Computed values

Crystal  System  Method  Remark  Result
NH2OH + SiH2(OH)(PH2) reaction yielding SiH2(OH)(ONH2) + PH3 in water  undissociated species, c = 1 mol/L, pure H2O as implicit solvent only  DLPNO-CCSD(T)/CBS//B3LYP-D4 plus ωB97M-V/SMD solvation  checked against only a few measurements  Gibbs free energy of reaction at 25 °C -75.3 kJ mol⁻¹
HOCl + Ge(OH)(GeH3)3 reaction yielding HCl + Ge(OH)(GeH3)2(OGeH3) in water  undissociated species, c = 1 mol/L, pure H2O as implicit solvent only  DLPNO-CCSD(T)/CBS//B3LYP-D4 plus ωB97M-V/SMD solvation  checked against only a few measurements  Gibbs free energy of reaction at 25 °C -278.3 kJ mol⁻¹
transformation of Si(OH)3(OAs(OH)2) into Si(OH)3(OOH) and As(OH)3 by reaction with H2O2 under aqueous conditions  undissociated species, c = 1 mol/L, pure H2O as implicit solvent only  ωB97M-V/SMD//B3LYP-D4  checked against only a few measurements  Gibbs free energy of reaction at 25 °C 16.6 kJ mol⁻¹; ΔE_rxn (electronic) 32.3 kJ mol⁻¹
the aqueous reaction H2O2 + In(OH)2(NHInCl2(H2O))(H2O) → InCl2(OOH)(H2O) + In(OH)2(NH2)(H2O)  undissociated molecules at 1 mol/L in pure water, no explicit solvent  LC-ωPBE-D3(BJ)/SMD//B3LYP-D4  checked against only a few measurements  Gibbs free energy of reaction at 25 °C 23.5 kJ mol⁻¹